We ran r2SCAN on the yttrium tungsten oxide YWO₄ (space group Cmmm, orthorhombic) and found that its density of states within about 0.4 eV of the Fermi level is 0.377 states/eV per atom.
We ran vdW-DF3-opt2 on the barium lead tantalum oxide BaPbTa₁₅O₃₂ (space group R3, rhombohedral) and found that its density of states within about 0.4 eV of the Fermi level is 0.194 states/eV per atom.
We ran r2SCAN on Co substituting for Os in PuOsB4 (space group Cmmm) (1 in 4) (remark: not the ground state) and found that its density of states within about 0.4 eV of the Fermi level is 0.425 states/eV per atom, its spin polarisation near the Fermi level is 53.66 %, its net spin moment of the cell is 20.11 μB and its largest spin moment on one atom is 4.292 μB.
We ran r2SCAN on a Li substitutional on Pd (Li_Pd) in intermetallic PdCu₂Sn₂ (space group P6̄m2, hexagonal) (sublattice concentration 1/6) and found that its density of states within about 0.4 eV of the Fermi level is 0.310 states/eV per atom.